First-principles data

HSE06-D3(BJ)//r2SCAN+rVV10 with a ωB97M-V cluster correction gives the reaction O-H* + AlMe3 → O-AlMe2* + CH4 (first ligand exchange) on α-cristobalite SiO2(101) with 2.4 OSiMe3 and 2.4 OH per nm² (1.63 nm² cell) (remark: not checked against measurements) a ΔE_ads of the pre-reaction complex (negative when bound) of -0.97 eV, an energy of the separated products relative to the separated reactants of -2.21 eV and a relative energy of the adsorbed product state before desorption (separated reactants = 0) of -2.02 eV. RPBE//r2SCAN+rVV10 predicts that the etch step FNO(g) → F (held as an anion, near the surface but with no covalent bond to it) + NO (near the surface, with no covalent bond to it), with none of the surface's bonds parted, where the NO is held as a cation (the first reaction of FNO near the Si-Si back bond of (*Si)2(*SiCl)SiCl) on Cl/Si(100)-(2×1) with Cl-Si-Si-Cl dimers (1.18 nm² cell) (remark: not checked against measurements) has a ΔE_ads prior to reaction (< 0 when bound) of 0.60 eV and a relative energy of the product (separated reactants = 0) of 0.56 eV. HSE06-D3(BJ)//r2SCAN+rVV10 with a ωB97M-V cluster correction predicts that the reaction Ge-H* + Si2Cl6 → Ge-Cl* + SiH(SiCl3)Cl2 (ligand's swap with surface hydrogen; SiCl3 = trichlorosilyl) on Ge(100)-(2×1)-H with singly H-terminated dimer atoms (1.28 nm² cell) (remark: not checked against measurements) has an adsorption energy of the reactant before it reacts (negative values mean binding) of -0.72 eV, an overall reaction energy, from separated reactants to separated products of 0.14 eV, an energy change from separated reactants to products still adsorbed on the surface of -0.57 eV and a product desorption energy of 0.71 eV. HSE06-D3(BJ)//r2SCAN+rVV10 with a CCSD(T) cluster correction predicts that the etch step (*N)2(*NH)SiCl + H2O(g) → (*N)(*NH)SiCl(OH) + *NH (H2O breaking the Si-N back bond (to *N)) on β-Si3N4(0001) with 6.0 Cl and 6.0 NH per nm² (1.50 nm² cell) (remark: not checked against measurements) has a ΔE_ads prior to reaction (< 0 when bound) of -0.14 eV and a relative energy of the product (separated reactants = 0) of 0.62 eV. RPBE//r2SCAN+rVV10 predicts that the reaction O-SnBr3* + H2O → O-SnBr2(OH)* + HBr (co-reactant's ligand exchange; following O-H* + SnBr4 → O-SnBr3* + HBr; the grafted Sn is bonded to one O and two OH of the surface) on hydroxylated β-Ga2O3(010), with 5.8 terminal OH and 5.8 bridging OH per nm² (1.37 nm² cell) (remark: not checked against measurements) has an adsorption energy of the reactant before it reacts (negative values mean binding) of -0.15 eV, an overall reaction energy, from separated reactants to separated products of 0.61 eV and an overall reaction energy at the best site found, separated reactants to separated products of 0.37 eV. RPBE//r2SCAN+rVV10 gives the reaction N-Ga(NMe2)2* + NH3 → N-Ga(NH2)(NMe2)* + HNMe2 (co-reactant's ligand exchange; following N-H* + Ga(NMe2)3 → N-Ga(NMe2)2* + HNMe2; the grafted Ga is bonded to one NH and one NH2 of the surface) on GaN (10-10) facet with one Ga–NH2 bond per top Ga and one N–H bond per top N (0.99 nm² cell) (remark: not checked against measurements) a ΔE_ads of the pre-reaction complex (negative when bound) of -0.18 eV, an energy of the separated products relative to the separated reactants of 0.21 eV, a reaction energy ΔE at the best site sampled, with reactants and products at infinite separation of -0.48 eV, a relative energy of the adsorbed product state before desorption (separated reactants = 0) of 0.07 eV and a gaseous product desorption energy of 0.14 eV. ωB97M-V//r2SCAN+rVV10 predicts that the ligand transfer O* + COCl2 → O-COCl* + Cl*, which hands Cl to a top Al atom (originally bonded to 3 O) on bare a-Al2O3 slab (1.11 nm² cell) (remark: not checked against measurements; one patch of a glass that a learned potential made) has a ΔE_ads before reaction (negative if bound) of -1.55 eV and a ΔE (separated reactants → product, best site) of -2.99 eV. RPBE//r2SCAN+rVV10 gives the ligand transfer O* + COF2 → O-COF* + F*, which hands F to a top Zr atom (originally bonded to 6 O) on bare (-111) surface of monoclinic ZrO2 (1.33 nm² cell) (remark: not checked against measurements) a ΔE_ads before reaction (negative if bound) of -0.73 eV and a ΔE (separated reactants → product, best site) of -1.82 eV.